formula	case	theory	remark	transition level (2+/0) below E_c [eV]	transition level (2+/0) above E_v [eV]
peroxide defect formed by hole self-trapping (charge state +2) in low-density a-InGaZnO4 (4.75 g/cm³)	on atoms within a few Å of an O site at the top of the valence band, originally bonded to Zn at 1.87 Å, In at 2.08 Å, In at 2.10 Å	HISS	a learned potential made the glass; not checked against measurements, and a related check on crystals missed; one site in one model	2.25	1.30